Simulation summary

With DD-PBE0 on HSE06 geometries, we obtain for a W–Ba defect pair (W_{Hf}–Ba_{Hf}) in monoclinic HfO₂ [P2₁/c, No. 14] (charge -2, spin 1, about C1 symmetry, nucleus: Hf with 7 O at 1.93 to 2.48 Å, 3.53 Å from the atom with the most spin) (remark: hardly checked against measurements for such a metal; the isotropic part lacks core polarization) an A_iso(¹⁷⁷Hf) of 6.02 MHz and a dipolar ¹⁷⁷Hf hyperfine coupling constant T (A∥ = a_iso + 2T) of 0.46 MHz.